Calculated properties

According to PET-OMat-S (machine-learned potential), BiCuOTe in #129 has a cell volume per atom of 20.0 A^3/atom.